Within r²SCAN+rVV10, Pt2Te3 [R-3m] (remark: without LO-TO splitting) is found to have a highest zone-center phonon of 178 cm⁻¹.
Zn2SnGeN4 [Pmn21] was studied in r²SCAN (remark: signs depend on the cell's orientation), where its ions' part of the Pockels coefficient (r13) equals -0.69 pm/V, its ions' part of the Pockels coefficient (r23) equals -0.71 pm/V, its ions' part of the Pockels coefficient (r33) equals 0.71 pm/V, its ions' part of the Pockels coefficient (r51) equals -0.26 pm/V and its ions' part of the Pockels coefficient (r42) equals -0.32 pm/V.
Within r²SCAN+rVV10, Cd2SnSiAs4 [I-4] (at 600 K) is found to have a frequency below which heat is carried (50%) of 27 cm-1 and a frequency below which heat is carried (90%) of 79 cm-1.
Within r²SCAN+rVV10 and r²SCAN, Ga₂SeS₂ [I4₁md] (remark: signs depend on the cell's orientation) is found to have a piezoelectric stress coefficient (e15) of -0.08 C/m², a piezoelectric stress coefficient (e31) of -0.13 C/m² and a piezoelectric stress coefficient (e33) of 0.07 C/m².
Within r²SCAN+rVV10, CrMo2Se2S4 [R3m] (remark: may be too low, without LO-TO splitting) is found to have a highest phonon frequency of 467 cm-1.
Within HSE06+SOC, electrons in BaSnTeO₆ [P3̄1c] is found to have a highest power factor over relaxation time (300 K) of 2.7 ×10¹⁰ W/(m K² s), a highest power factor over relaxation time (600 K) of 8.1 ×10¹⁰ W/(m K² s) and a highest power factor over relaxation time (900 K) of 14 ×10¹⁰ W/(m K² s).
Ba₂MnZrSe₅ [Cmc2₁] (at 300 K) was studied in r²SCAN+rVV10, where its median free path (heat carriers) equals 19 nm, its median speed (heat carriers) equals 1.7 km/s and its median lifetime (heat carriers) equals 9.8 ps.
LuIrSi [Pnma] was studied in r²SCAN+SOC (remark: The undoped crystal's own electrons and holes change the coefficient by 10 μV/K or more up to 10²¹ per cm³ at 300 K, up to 10²¹ at 600 K and up to 10²¹ at 900 K, and the second set's often at heavier doping and lower temperature too. Those values, of which some even have their sign reversed, hang on the overlap, and on giving electrons and holes the same relaxation time. HSE06 gives these bands no gap), where its undoped carriers of each sign (300 K) equals 1.7e+21 per cm³, its undoped carriers of each sign (600 K) equals 1.7e+21 per cm³ and its undoped carriers of each sign (900 K) equals 1.8e+21 per cm³.
ZnIn₂Te₂Se₂ [C2] was studied in r²SCAN and r²SCAN+rVV10 (remark: signs depend on the cell's orientation), where its Pockels coefficient (r63) equals 0.29 pm/V and its Pockels coefficient (r52) equals 0.25 pm/V.
Within r²SCAN, wurtzite ZnO [P63mc] is found to have a mean linear thermal expansion (1300 K) of 6.0 ppm/K.
C₇H₇MgNO₆ [C2/c] was studied in r²SCAN and r²SCAN+rVV10, where its highest polar longitudinal frequency equals 3435 cm-1.
Within r²SCAN+rVV10 and r²SCAN, PdGeSeS₂ [C2/m] is found to have a strongest infrared line of 352 cm-1, a strongest infrared line's intensity of 268 km/mol, a total infrared intensity of 742 km/mol and a highest polar longitudinal frequency of 416 cm-1.
SrSc₂F₈ [C2/m] was studied in r²SCAN, where its strongest infrared line equals 315 cm-1, its strongest infrared line's intensity equals 1047 km/mol, its total infrared intensity equals 4185 km/mol and its highest polar longitudinal frequency equals 574 cm-1.
indium monoxide [I4/mmm] was studied in r²SCAN+SOC, where its undoped conductivity over relaxation time (600 K) equals 0.00018 ×10¹⁸ per Ω m s and its undoped conductivity over relaxation time (900 K) equals 0.010 ×10¹⁸ per Ω m s.
Within HSE06+SOC, electrons in BaZr(AsO₄)₂ [C2/m] is found to have a highest power factor over relaxation time (300 K) of 7.5 ×10¹⁰ W/(m K² s), a highest power factor over relaxation time (600 K) of 14 ×10¹⁰ W/(m K² s) and a highest power factor over relaxation time (900 K) of 20 ×10¹⁰ W/(m K² s).
CuAu-type copper indium sulfide was studied in r²SCAN, where its band gap's slope at 300 K (by thermal expansion) equals -0.07 meV/K, its band gap's zero point shift (by thermal expansion) equals -19 meV and its band gap's shift at 300 K (by thermal expansion) equals -28 meV.